r2SCAN+rVV10 run on Cs2Sn3I8 [C2/m] finished: band center ε_5p − E_VBM of occupied I states = -1.74 eV
r2SCAN+rVV10 run on KTl2BiCl6 [R3] finished: band center ε_6s − E_VBM of occupied Bi states = -8.70 eV, 6p orbital population per Bi atom (occupied states) = 1.8, 3p orbital population per Cl atom (occupied states) = 5.5, band center ε_3p − E_VBM of occupied Cl states = -1.56 eV
r2SCAN+U+rVV10 run on MnPbNa2Br6 [#146] finished: band center ε_4p − E_VBM of occupied Br states = -1.73 eV
r2SCAN+rVV10 run on BeRb2GeSe4 [#70] finished: band center ε_4p − E_VBM of occupied Se states = -1.85 eV